compound; case; theory; remark; result
zircon (ZrSiO₄); complex of a missing oxygen atom and an interstitial hydrogen atom, charge 0, spin 1/2, about Cs symmetry, nucleus: O with 1 Si at 1.63 Å and 2 Zr at 2.18 to 2.20 Å, 2.18 Å from the atom with the most spin; DD-PBE0 on HSE06 geometries; this charge is never the stable one; "¹⁷O isotropic hyperfine coupling constant 8.97 MHz; anisotropic part b of the ¹⁷O hyperfine interaction (A∥ = a_iso + 2b) -1.58 MHz; Voronoi atomic spin population ρ 0.043 electrons"
rocksalt magnesium oxide; complex of a fluorine-on-oxygen substitution and a missing magnesium atom, charge +2, spin 3/2, about C2v symmetry, nucleus: O with 5 Mg at 2.13 to 2.25 Å, 2.96 Å from the atom with the most spin; DD-PBE0 on HSE06 geometries; HSE06, which gave the structure, may spread the hole too far; "¹⁷O isotropic hyperfine coupling constant -17.1 MHz; anisotropic part b of the ¹⁷O hyperfine interaction (A∥ = a_iso + 2b) -40.1 MHz; electric quadrupole interaction constant eQV_zz/h of O-17 -15.3 MHz; Voronoi atomic spin population ρ 0.822 electrons"